First-principles data

amorphous InGaZnO4 of low density (5.24 g/cm³), 96 O atoms, defect-free, quenched sample 3 by r2SCAN (remark: not checked against measurements; a learned potential made the glass) => mean O 1s core-level binding-energy shift in the initial-state approximation for the 12 sites coordinated by 2 Ga and 1 Zn, referenced to the mean of all O sites 0.11 eV, mean O 1s core-level binding-energy shift in the initial-state approximation for the 4 sites coordinated by 1 Ga and 2 Zn, referenced to the mean of all O sites -0.12 eV, mean O 1s core-level binding-energy shift in the initial-state approximation for the 8 sites coordinated by 2 In and 1 Ga, referenced to the mean of all O sites -0.07 eV, mean initial-state O 1s BE shift from the all-site mean for the 5 sites with 2 In, 1 Ga and 1 Zn nearest neighbours 0.31 eV, mean O 1s core-level binding-energy shift in the initial-state approximation for the 7 sites coordinated by 2 In and 1 Zn, referenced to the mean of all O sites -0.50 eV, mean O 1s core-level binding-energy shift in the initial-state approximation for the 6 sites coordinated by 2 In and 2 Zn, referenced to the mean of all O sites 0.22 eV